Task: estimate the r2SCAN with HSE06 band edges result for interstitial As in GeSi3 (P-4m2) (an ordered alloy, in the growth that favours it most, with chemical potentials relative to the elements of -0.24 eV for As) (remark: a lower state may be missing; the defect may not keep this charge in a larger cell; not checked against measurements).
Answer: formation energy (charge -2, Fermi level at VBM) 6.45 eV

Task: estimate the LDA result for anatase TiO2 with 4 interstitial H and 1 Ti vacancy in 8 formula units (minimum-energy configuration among those examined, symmetry P1, at zero applied stress, ideal anatase axes ordered a ≤ b) (remark: not checked against measurements).
Answer: lattice constant a 3.686 Å, b-axis length 3.758 Å, c-axis length 9.596 Å, cell volume per formula unit 33.22 Å3 and maximum deviation from 90° of the angles between lattice vectors 0.6 degrees

Q: What does RPBE give for a single Au adatom at a B-type step on Au(111)?
A: The energy at the lower step edge relative to the terrace is -0.406 eV.

Task: estimate the PBEsol on HSE06 geometries result for a vacancy on the In sublattice (VIn) in monoclinic InGaZnO4 (P2/m) (Ga and Zn ordered in rows, charge 0, spin 1/2, on the In site with 6 O at a mean 2.19 Å, about C1 symmetry, nucleus: In with 6 O at 2.08 to 2.39 Å, 3.13 Å from the atom with the most spin) (remark: the state is in doubt).
Answer: ¹¹⁵In nuclear quadrupole coupling constant 191 MHz and net spin within the atom's Voronoi cell -0.001 electrons

Q: What does r2SCAN+rVV10 give for one Zn atom on free-standing monolayer 1T-SnS2 with two S vacancies, one in each face and as close as they can be (remark: not checked against measurements)?
A: The activation energy for penetration of the sheet from the site where it lands is 0.54 eV.

Task: estimate the r2SCAN+rVV10//rev-vdW-DF2 result for the loss of one H atom from adsorbed CH3NCH to the Rh(111) surface, leaving CH3NC* and H* (remark: not checked against measurements; the slab's lower magnetic state isn't used).
Answer: ΔE of reaction with adsorbates at infinite separation 0.04 eV

Q: What does optB88-vdW//r2SCAN+rVV10 give for the reaction [C6H5N]H* + Ta(NtBu)(NMe2)3 → [C6H5N]Ta(NtBu)(NMe2)2* + HNMe2 (Ta(NtBu)(NMe2)3 = (tert-butylimido)tris(dimethylamido)tantalum) at a full inhibitor layer of aniline (bound by aniline → C6H6N* + ½ H2; 1.9 per nm²) on bare Ru(0001) slab (1.57 nm² of surface per supercell) (remark: not checked against measurements)?
A: The transition-state energy referenced to the reactants at infinite separation is -0.38 eV, the E_TS − E_IS, with the adsorbed state as initial state (IS) is 0.89 eV, the reaction energy from the separated reactants to the adsorbed products is -1.15 eV and the E(separated products) − E(separated reactants) is -0.91 eV.

Q: What does optB88-vdW//rev-vdW-DF2 give for MoO(NH3)Cl4 on Mo/N-terminated β-Mo2N(001) (remark: the same calculation in rev-vdW-DF2 missed its lab check)?
A: The formation energy relative to Mo(s), HCl(g), NH3(g), H2O(g) and H2(g) is -7.39 eV.

Q: What does TASK on r2SCAN+rVV10 geometries give for 2H-WS2 (P63/mmc) with As on 2.08% of the S sites (7.7×10²⁰ cm⁻³) (bulk layered crystal, periodic array of neutral dopants, at the undoped r2SCAN+rVV10 lattice, no spin-orbit coupling) (remark: not checked against measurements)?
A: The ratio of free-hole concentration to dopant concentration is 1.

Q: What does ωB97M-V/SMD//B3LYP-D4 give for the H2O2-induced oxidation in water of the Si–Sn linkage in a SiF3–SnH3 cluster representing SiGeSn (1 M etchant, +3 explicit H2O, multi-step oxidation) (remark: this method missed its lab check)?
A: The overall free-energy barrier ΔG‡ (25 °C, largest climb from the reactants or any earlier minimum) is 72.0 kJ/mol, the log10 of the reaction rate per bond in 1/s from the Eyring equation at 25 °C with 1 M etchant is 0.2 and the log_10 of the second-order transition-state theory rate constant per bond in M⁻¹ s⁻¹ (25 °C, dilute limit) is 0.2.

Q: What does PBEsol on r2SCAN+rVV10 geometries give for a shorted capacitor of wurtzite AlN (0001) between Nb(110) electrodes (8 cation planes thick, bcc Nb strained to fit the film, abrupt single-domain model) (remark: the same calculation in r2SCAN+rVV10 missed its lab check; includes any change in the interface's bonding)?
A: The electron barrier change ΔΦ_n upon polarization switching (away from the electrode minus toward it) is -0.46 eV.

Task: estimate the scalar-relativistic ωB97M-V result for a free pair of neutral zinc and indium atoms (energy: CM frame, scattering: classical, potential: repulsive part, state: lowest found) (remark: not checked against measurements).
Answer: transport cross-section σ_tr at E = 100 eV 4.45 Å², transport cross-section σ_tr at E = 300 eV 2.85 Å², transport cross-section σ_tr at E = 1000 eV 1.54 Å² and transport cross-section σ_tr at E = 3000 eV 0.816 Å²

Task: estimate the rev-vdW-DF2//r2SCAN+rVV10 result for the removal of one surface atom as GeF(g) on Ge(100)-p(2×2) + 4.7 F/nm², adsorbed on the bare buckled-dimer surface (periodic surface cell, 1.28 nm² in area) (remark: not checked against measurements; an upper bound).
Answer: removal energy of the most easily removed site found, with surface species providing any ligands 3.58 eV

Task: estimate the ωB97X-D3(BJ) result for the pre-reaction complex of the gas-phase protolysis MoCl4 + HN(CH3)2 → Mo(N(CH3)2)Cl3 + HCl (total spin 1).
Answer: Mo-Cl internuclear distance for the bond broken in going from reactants to products 2.25 Å, Mayer bond index of the Mo-Cl bond that the reaction cleaves 1.05, H-N internuclear distance for the bond broken in going from reactants to products 1.02 Å, Mayer bond index of the H-N bond that the reaction cleaves 0.94, d(Mo–N) for the bond formed by the reaction 2.30 Å and Mo-N Mayer bond order (bond formed by the reaction) 0.41

Task: estimate the r2SCAN on r2SCAN+rVV10 geometries result for a free-standing ZrO2 slab (parent phase: polar orthorhombic Pca21, orientation: (001), cation layers: 6) (bulk P ∥ c, 1×2 cell, 1 × [OH⁻(ads) on the +P face, H⁺(ads) on the −P face] per 53 Å² cell) (remark: not checked against measurements; includes the effect of the field from its faces' net charge; rough, as the bare film leaves this phase).
Answer: adsorption energy ΔE_ads of H2O on the bare slab, normalized per pair of surface charges added (negative if stabilizing) -0.957 eV

Task: estimate the optB88-vdW//rev-vdW-DF2 result for CH3C(CH2)O* + O* -> CH3C(CH)O* + OH* on Mo (110) (remark: not checked against measurements).
Answer: ΔE of reaction with adsorbates at infinite separation 0.74 eV